First-principles data

[PET-OMat-S (machine-learned potential)] MgNiO₂ (space group P4/mmm, no. 123): volume = 10 Å³ per atom
[HSE06] RbLiTe (space group P-6m2): mean electron effective mass = 0.27 electron masses
[HSE06] VSi₂ (vanadium disilicide) (space group Fm3̄m, no. 225): calculated band gap = 0.0 eV [experimental value: VSi2 (P6222): band gap = 0 eV (a metal, no gap)]
[PBEsol] Ag2InGaO4 (space group Pnnm): lowest optical phonon at the zone centre (negative if imaginary) = 31.01 cm⁻¹